r2SCAN+rVV10 predicts that the band of the bend of OH bonded to Ga (the lower in wavenumber of 2 such; one mode per cell) at the reacting site before the step O-H* + WF6 → O-WF5* + HF on a-InGaZnO4 surface at a coverage of 6.9 OH/nm² (1.2 nm² cell) (remark: such values missed their lab check in r2SCAN+rVV10; one small patch, and a learned potential made the glass) has a harmonic wavenumber of 826 cm-1. r2SCAN+rVV10 gives the band of the C-H stretch of CH3 bonded to three Mo (the 2nd highest in wavenumber of 3 such; one mode per cell) at the reacting site after the step InMe3 → InMe2* + Me* on bare (110)-oriented Mo (1.1 nm² cell) (remark: such values missed their lab check in r2SCAN+rVV10; the product may have lower forms) a harmonic wavenumber of 2764 cm-1, an anharmonic wavenumber (Morse estimate) of 2621 cm-1 and a harmonic wavenumber with D in place of H of 2024 cm-1. r2SCAN+rVV10 predicts that the band of the Hf-O stretch of O bonded to Hf and Si (mixed with the Si-O stretch of O bonded to Hf and Si; one mode per cell) at the reacting site after the step Hf-O-H* + SiMe3(NMe2) → Hf-O-SiMe3* + HNMe2 (earlier: HfCl4 binds at O-H and loses Cl as HCl, then H2O replaces the grafted group's Cl with OH, releasing HCl (three times)) on (101)-oriented alpha-cristobalite SiO2 with 4.9 Q3 Si-OH surface sites per nm² (1.6 nm² cell) (remark: such values missed their lab check in r2SCAN+rVV10; the product may have lower forms) has a harmonic wavenumber of 491 cm-1 and a harmonic wavenumber with D in place of H of 460 cm-1. DFT (PBEsol) gives the band of the bend of SiH bonded to three Si (8 modes per cell) beside the reacting site before the step GeCl4(g) → GeCl3* + Cl* (at two bonded surface atoms (bare Si and bare Si)) on H/Si(110) (H-capped everywhere but the reacting site) (1.3 nm² cell) a harmonic wavenumber (intensity-weighted mean) of 589 cm-1. DFT (PBEsol) gives the band of the bend of OH bonded to two Hf (the highest in wavenumber of 3 such; one mode per cell) at the reacting site after the step O-H* + HfCl4 → O-HfCl3* + HCl on hydroxylated m-HfO2(-111) with 2.3 terminal and 2.3 bridging OH groups per nm² (1.3 nm² cell) (remark: such values missed their lab check in r2SCAN+rVV10; the product may have lower forms) a harmonic wavenumber of 1151 cm-1. r2SCAN+rVV10 predicts that the band of the umbrella of CH3 bonded to Ir (one mode per cell) at the reacting site after the step GaMe3 → GaMe2* + Me* on bare (111)-oriented Ir (1.0 nm² cell) (remark: such values missed their lab check in r2SCAN+rVV10; the product may have lower forms) has a harmonic wavenumber of 1199 cm-1 and a harmonic wavenumber with D in place of H of 911 cm-1. PBEsol at r2SCAN's lattice gives Sc on Hf's site next to Si on Hf's site in HfZrO4 (Pc) (polar orthorhombic phase, Hf and Zr in alternate (001) planes, charge -1, C1 symmetry, local vibrational mode: the 3rd highest of 3) (remark: its lab check passed, but had no case like this; the structure may be metastable in r2SCAN; may lie within the host's longitudinal optical band) a harmonic wavenumber of 775 cm-1. rev-vdW-DF2 predicts that the band of the twist of NH2 bonded to Hf and Si (mixed with the wag of NH2 bonded to Hf and Si; 2 modes per cell) at the reacting site after the step N-H* + HfCl4 → N-HfCl3* + HCl on β-Si3N4(0001) covered with NH2 (6.0 nm⁻²) and NH (6.0 nm⁻²) (1.5 nm² cell) (remark: such values missed their lab check in r2SCAN+rVV10; the product may have lower forms) has a harmonic wavenumber (intensity-weighted mean) of 953 cm-1.